First-principles data

[Ga(C6H5O)(H2O)5]2+ cation in aqueous media, octahedral, singlet, ligand bound by 1 phenolic O; ligand, in any protonation state: phenolate / ωB97M-V/SMD//B3LYP-D4 with no outer waters / Wiberg bond order from Ga to the ligand's phenolic O: 0.60 / smallest Wiberg bond order among the Ga–OH2 bonds: 0.37 / max Wiberg BO for Ga–aqua bonds: 0.38